r2SCAN+rVV10 gives BiAs2InSe2Te4 (Pm) (+1.5% biaxial strain in the (001) plane) a distance from bismuth to the furthest atom in its first coordination sphere of 3.233 angstrom and an out-of-plane strain normal to (001) of -1.684 %.